Calculations on a film of LiZnP (110) [F$\bar{4}$3m] on InP (100) [F$\bar{4}$3m], lattice match 2 with r2SCAN+rVV10 with HSE06 band edges yield a valence-band edge of the film above that of the substrate of 0.112 eV and a conduction-band edge of the film above that of the substrate of 0.582 eV.

With r2SCAN+rVV10, we obtain for 1L-MoSTe/1L-Mo$_x$W$_{1-x}$S$_2$ (x = 0.25) an interlayer binding energy of 18.0 meV/Å^2, an interlayer distance of 3.71 Å and an interface dipole of -0.0945 eV.

Calculations on YSi$_2$ (10$\bar{1}$1) [P6/mmm] deposited on CaMg$_2$As$_2$ (0001) [P$\bar{3}$m1] with r2SCAN+rVV10 with HSE06 band edges (remark: this method failed a lab check: a barrier's change between two metals on one substrate) yield an E$_c$ − E$_F$ at the interface of 1.26 eV and an E$_F$ − E$_v$ at the interface of 0.581 eV.

Calculations on HfSiS (001) [P4/nmm] deposited on CaPtO$_3$ (110) [Cmcm] with r2SCAN+rVV10 with HSE06 band edges (remark: this method failed a lab check: a barrier's change between two metals on one substrate) yield an E$_c$ − E$_F$ at the interface of 2.02 eV and an E$_F$ − E$_v$ at the interface of 1.09 eV.

Calculations on Cu (100) [Fm$\bar{3}$m] with a Ti$_2$GaN (0001) [P6$_3$/mmc] overlayer, lattice match 2 with r2SCAN+rVV10 yield a work of separation W$_{sep}$ of 4.45 J m⁻², a shortest interfacial contact distance of 2.51 Å and a contact potential difference (CPD) of 0.268 eV.

Calculations on Mo(110) on PbWO4(101) (scheelite structure) with r2SCAN+rVV10 (remark: this method failed a lab check: a work of adhesion's change between two substrates) yield a work of separation W$_{sep}$ of 0.960 J m⁻², an adhesion work (no more than twice the surface energy of the metal) of 0.960 J m⁻² and a contact angle (CA) of 136 degrees.

Calculations on Fe$_5$Ni$_4$ (I4/mmm, No. 139) with r2SCAN yield an atomic volume of 11.2 Å3/atom.

Calculations on LaMg$_2$ (110) [Fd$\bar{3}$m] deposited on SiO$_2$ (100) [P4$_1$2$_1$2] with r2SCAN+rVV10 with HSE06 band edges (remark: this method failed a lab check: a barrier's change between two metals on one substrate) yield an E$_c$ − E$_F$ at the interface of 2.17 eV and an E$_F$ − E$_v$ at the interface of 5.38 eV.

Calculations on B$_4$Nb$_3$ (Immm, No. 71) with r2SCAN yield an E$_{form}$ of -0.84 eV atom⁻¹.

Calculations on P42/mnm GeO2(100) on Pnnm InS(010) with r2SCAN+rVV10 with HSE06 band edges yield a valence-band edge of the film above that of the substrate of -2.07 eV and a conduction-band edge of the film above that of the substrate of -0.212 eV.

Calculations on La$_2$O$_2$Te (103) [I4/mmm] with a LaS (100) [Fm$\bar{3}$m] overlayer with r2SCAN+rVV10 yield a shortest interfacial contact distance of 2.44 Å and an interface dipole of -0.267 eV.

With r2SCAN+rVV10 with HSE06 band edges, we obtain for 1L-PtS$_2$/1L-HfNI (remark: this method failed a lab check: barrier for holes) a valence-band edge of the bottom layer above that of the top layer of 1.62 eV.

With r2SCAN+rVV10 with HSE06 band edges, we obtain for a film of BiVO$_4$ (110) [C2/c] on AgAlO$_2$ (11$\bar{2}$0) [P6$_3$/mmc] a valence-band edge of the film above that of the substrate of -0.602 eV and a conduction-band edge of the film above that of the substrate of -0.340 eV.

With r2SCAN+rVV10, we obtain for AlAs (111)A [F$\bar{4}$3m] with an Ir (111) [Fm$\bar{3}$m] overlayer a shortest interfacial contact distance of 2.35 Å and an interface dipole of 0.261 eV.

With r2SCAN+rVV10, we obtain for Pnma SnS(100) on P3221 SiO2(10-10) a shortest interfacial contact distance of 1.99 Å.

With r2SCAN+rVV10, we obtain for Sc3SiTe2 (C2/m) a r2SCAN+rVV10 work of adhesion to MgO(001) of 0.72 J m⁻².

With r2SCAN+rVV10, we obtain for CuBS$_2$ (101) [I$\bar{4}$2d] with a Ni$_3$Si (110) [Pm$\bar{3}$m] overlayer (remark: this method failed a lab check: work of separation) a work of separation W$_{sep}$ of 2.56 J m⁻².

With r2SCAN+rVV10, we obtain for the Pd (111)/BaO (001) interface (remark: this method failed a lab check: a work of adhesion's change between two substrates) a work of separation W$_{sep}$ of 1.13 J m⁻², an adhesion work (no more than twice the surface energy of the metal) of 1.13 J m⁻² and a contact angle (CA) of 114 degrees.

With a dielectric-dependent hybrid with spin–orbit coupling, we obtain for LaAl$_x$Sc$_{1-x}$O$_3$ (x = 0.5)/SrHf$_x$Sn$_{1-x}$O$_3$ (x = 0.5) grown on Ba$_{0.5}$Pb$_{0.5}$Zr$_{0.5}$Ge$_{0.5}$O$_3$(001) (remark: this method failed a lab check: barrier for electrons) a conduction-band edge of the second layer above that of the first layer of 0.00896 eV.

Calculations on the Rh (111)/quartz-type SiO$_2$ (0001) interface with r2SCAN+rVV10 yield an interfacial distance of 3.07 Å.

With r2SCAN+rVV10, we obtain for Hf5Ge3 (P63/mcm) a r2SCAN+rVV10 work of adhesion to MgO(001) of 0.97 J m⁻².

Calculations on KO (010) [Cmce] with an Au (100) [Fm$\bar{3}$m] overlayer with r2SCAN+rVV10 yield a shortest interfacial contact distance of 3.05 Å and an interface dipole of 2.63 eV.

Calculations on 1L-MoTe$_2$/1L-PbI$_2$ with HSE06 with r2SCAN's spin-orbit shift yield a calculated E$_g$(bottom layer) of 2.54 eV and a calculated E$_g$(top layer) of 1.37 eV.

Calculations on the Ag (111)/PbO (001) interface with r2SCAN+rVV10 with HSE06 band edges yield an E$_c$ − E$_F$ at the interface of 0.695 eV. In the lab, Ag on PbO shows a Schottky barrier for electrons of 0.95 eV (300 K, n-type).

Calculations on SnO (001) [P4/nmm] with a WS$_2$ (0001) [P6$_3$/mmc] overlayer with r2SCAN+rVV10 yield a work of separation W$_{sep}$ of 0.273 J m⁻², a shortest interfacial contact distance of 3.76 Å and an interface dipole of 0.109 eV.

With r2SCAN+rVV10 with HSE06 band edges, we obtain for ZrIr$_3$ (100) [Pm$\bar{3}$m] deposited on C (100) [Fd$\bar{3}$m], lattice match 2 (remark: this method failed a lab check: a barrier's change between two metals on one substrate) an E$_c$ − E$_F$ at the interface of 4.16 eV and an E$_F$ − E$_v$ at the interface of 1.14 eV.

Calculations on SrFI on PtSTe with r2SCAN+rVV10 with HSE06 band edges (remark: this method failed a lab check: barrier for holes) yield a valence-band edge of the bottom layer above that of the top layer of 2.29 eV.

With r2SCAN with hybrid band edges, we obtain for the P$_{0.8}$La$_{0.2}$O$_{2.3}$–4H-SiC interface (remark: a learned potential made the glass) a valence-edge offset (hole barrier) of 1.25 eV.

Calculations on Fd-3m Si(100) on R-3m KHoS2(10-11) with r2SCAN+rVV10 yield a work of separation W$_{sep}$ of 1.09 J m⁻², a shortest interfacial contact distance of 2.22 Å and an interface dipole of 2.25 eV.

Calculations on Im-3m Li(100) on P-3m1 ZrTe2(0001) with r2SCAN+rVV10 yield a work of separation W$_{sep}$ of 1.28 J m⁻², a shortest interfacial contact distance of 2.57 Å and a contact potential difference (CPD) of -1.96 eV.

Calculations on Ag$_3$Al (Pm$\bar{3}$m, No. 221) with r2SCAN yield an E$_{form}$ of -0.02 eV atom⁻¹.

With r2SCAN+rVV10 with HSE06 band edges, we obtain for 1L-PbO/1L-BiOBr a conduction-band edge of the top layer above that of the bottom layer of 2.97 eV.